Calculated properties

initially bare α-Al2O3(0001), after replacing 5.1 O per nm² by S (1.37 nm² cell) was studied in rev-vdW-DF2//r2SCAN+rVV10 (remark: a rebuilt layer, which a real surface needn't reach), where its vacuum-level shift ΔE_vac from the unmodified surface, with the slab-interior potential as reference equals 2.09 eV.
Within ωB97M-V/C-PCM//B3LYP-D4, the aqueous cleavage of the In-O bond of In(OH)2(H2O)-OGa(OH)2(H2O) (a cluster model of an oxide of In, Ga, Zn or Sn, such as IGZO or ITO) by HF with H3O⁺ (3 further explicit waters, etchant at 1 mol/L, its parts already together, a path on which the metal first binds the new group) (remark: this method missed its lab check; the change with temperature is unreliable; the metal has fewer neighbors than in many solids, so may react far more easily than its film; the metal may hold too few waters; ωB97M-V's barriers on metals are below measured ones; forms with a further bridge, which can be much lower, were left out) is found to have a log10(k_Eyring/s⁻¹) per bond at 80 °C with 1 mol/L pre-associated etchant of 6.6.
Au on Ga's site in beta-Ga2O3 (space group C2/m) (octahedral Ga site, neutral, 1e20 defects/cm³, averaged over directions) was studied in r2SCAN + T-matrix and Boltzmann transport (remark: this method missed its lab check; probably a little high, from the phonon mesh), where its loss of lattice thermal conductivity (LTC) at 300 K equals 22 % and its Δ(1/κ) at 300 K equals 15 m K/kW.
Within r2SCAN on HSE06 geometries, an osmium atom occupying an indium lattice site (Os_In) in bixbyite indium oxide (space group Ia-3, no. 206) (q = +3, S = 1, 6-coordinate In site, mean In–O distance 2.19 Å, near-C2 symmetry) is found to have an integrated spin density summed over all In sites of 0.06 electrons, an integrated spin density summed over all O sites of 0.71 electrons and an integrated spin density summed over all Os sites of 1.23 electrons.